* Zr2CaSrO6 (#123): LAK calculated E_gap 3.99 eV
* Si2GeO6 (C222), +1.5% biaxial strain in the (001) plane: DFT-PBEsol cell volume per atom 14.8 Å³/atom